We ran hybrid DFT (HSE06) on a neutral Mn interstitial (Mn_i) in MnRbO6I in P312 (27-atom simulation cell, with respect to the elemental phases) (remark: doubtful: it includes the strain energy of another functional's geometry) and found that its formation energy is -1.7 eV. When RbICl in P-1 is calculated with DFT (r2SCAN), the volume per atom is 41 Å3/atom. We ran HSE03 on Pt substituting for Mo (site 1 of 2) in MoN in P31c (1 in 24) and found that its density of states within about 0.4 eV of the Fermi energy is 0.282 states/eV per atom. When a neutral Y antisite on the Ru site (YRu) (site 2 of 2) in AuRu2Y5 in Fmmm (32-atom simulation cell, with respect to the elemental phases) is calculated with DFT (PBEsol), the formation energy is 2.5 eV. When a neutral Zn-site vacancy (VZn) (site 2 of 3) in ZnO in R3m (periodic cell with 24 atoms) is calculated with DFT (PBEsol) (remark: doubtful: the moment doesn't fit the electron count, so bands are partly filled on this k-mesh), the cell spin magnetic moment is 1.635 Bohr magnetons and the largest on-site spin moment is 0.306 Bohr magnetons. When a film, in (0001) orientation, of Rh (roughly 13 Å in thickness, outermost Rh sites occupied by Ni) is calculated with DFT (LDA), the workfunction is 4.9 eV. We ran PBEsol+U on a neutral Hf vacancy (site 1 of 2) in Hf3Ni4As4 in Fmm2 (33-atom cell) and found that its cell spin magnetic moment is 3.918 Bohr magnetons and its largest on-site spin moment is 0.958 Bohr magnetons. When RhAgCaH6 in F-43m is calculated with DD-RSH-CAM, the calculated largest energy gap near the Fermi level is 4.203 eV and the calculated HOMO-LUMO energy gap ΔE_HL is 4.203 eV. When a substitutional Sb impurity at the Te site (SbTe) (site 1 of 4) in In8Te4Se3S in P3m1 (1/12 substitution) is calculated with r2SCAN+D3(BJ)-ATM, the substitution energy E_sub is 1.5 eV. When Mg2Au3Bi in P4/mmm is calculated with SevenNet-0 (machine-learned potential), the volume per atom is 20 Å3/atom. We ran hybrid DFT (HSE06) on a substitutional Bi impurity at the In site (BiIn) in InSc3S in R-3m (1/7 substitution) (remark: doubtful: it includes the strain energy of another functional's geometry) and found that its substitution energy E_sub is 0.5 eV. When a neutral Cu interstitial (Cu_i) in Zn2Cu2Ca in I4/mmm (periodic cell with 25 atoms) is calculated with DFT (r2SCAN), the density of states within about 0.4 eV of the Fermi energy is 0.410 states/eV per atom. We ran PET-OMAD-S (machine-learned potential) on ordered ScTe0.5Se0.5 in R-3m (remark: without LO-TO splitting) and found that its highest optical phonon frequency at Γ is 261 cm⁻¹. We ran DFT (r2SCAN) on a substitutional H impurity at the O site (HO) (5-fold site) in NbLaBa2O6 in C2/m (1/24 substitution) and found that its lattice parameter along the a axis is 10.53 Å, its lattice parameter b is 6.097 Å, its length of lattice vector c is 6.167 Å, its average distance from the dopant site to its nearest neighbor is 2.104 Å and its volume change per atom is 0.248 %. When the (100) surface of LaPdGeN in P4/nmm (5.9 Å film) is calculated with DFT (r2SCAN), the ⟨d_NN⟩ is 2.128 Å, the geometric slab thickness excluding atomic radii is 4.440 Å and the minimum interatomic distance is 1.865 Å. When a neutral Zn-site vacancy (VZn) in ZnCaPH in P6_3mc (periodic cell with 32 atoms) is calculated with DFT (r2SCAN), the mean outward NN displacement Δr around the defect is 0.191 Å and the largest displacement of a host atom is 0.191 Å.